HSE06 predicts that monoclinic La1 O4 Y1 in Cm, monoclinic has a formation energy of -3.01 eV/atom.
PBEsol predicts that Ti6CrMn5 in Cmmm has a formation energy of -0.22 eV/atom.
MACE-MPA-0 (machine-learned potential) gives monoclinic Br1 Nd1 S1 in P2₁/c, monoclinic a formation energy of -2.10 eV/atom.
MACE-MPA-0 (machine-learned potential) predicts that carlfriesite (CaTe₃O₈) has a formation energy of -1.62 eV/atom.